First-principles data

formula  symmetry  method  cell volume per atom [Å^3/atom]
NbV$_2$Cr  #12  GGA-PBEsol  13.7